DFT results

* SrAgAuGa₂ (#44): r2SCAN (remark: metallic, and in good metals electrons carry most of the heat) K/μ 3.57, longitudinal wave velocity 3.42 km/s, sound velocity vT (shear mode) 1.54 km/s, average elastic wave velocity vm 1.74 km/s, Debye temperature θD 186 K, minimum lattice thermal conductivity 0.46 W m⁻¹ K⁻¹